Computed values

Within r2SCAN+rVV10, Sm6Ge3Se14 in P3 is found to have a G of 30 GPa and a tensile modulus of 78 GPa.
Within r2SCAN+U, triclinic Co3Mg2O8 in P-1 is found to have a G of 67 GPa and a tensile modulus of 178 GPa.